Calculations on iron-site gold in Sc2FeCo3 (R-3m) (on 1 of 4 sublattice sites) with DFT-PBEsol yield an electronic density of states near the Fermi level (within about 0.4 eV) of 1.122 states/eV per atom, a DOS spin polarization near EF of -31.79 %, a total spin magnetic moment of the cell of 13.74 Bohr magnetons and a maximum local spin moment of 1.913 Bohr magnetons.
Calculations on the (100) TiNi2Cu surface (Pmmn) (8.3 Å slab) with DFT-HSE06 yield an electronic density of states near the Fermi level (within about 0.2 eV) of 0.493 states/eV per atom.